First-principles data

Formula; Space group; Case; Method; Remark; Result
As2Pd7Zr; I4/mmm; -; PBEsol; -; bulk modulus 171 GPa
Ta6TiW5; Immm; -; r2SCAN; -; "unit-cell parameter a 4.561 Å; cell length b 6.470 Å; c 13.73 Å"
RuZn4; I4/m; -; HSE06; doubtful: it includes the strain energy of another functional's geometry; ΔEf -0.11 eV per atom
ordered MgIn0.8Ga0.2; P4/mmm; V_{Ga}^× defect, 40-atom cell, from the pure elements; PET-OMat-S (machine-learned potential); doubtful: it relaxed to a cell whose proportions differ from the given one's by over 8%; ΔEf 0.45 eV